DFT results

Formula  Space group  Functional  Result
Cu2TeSe3  Cc  HSE06+D3  volume 21.7 Å³/atom
CrMo$_{17}$N$_{36}$  R3m  r²SCAN  formation energy -0.39 eV/atom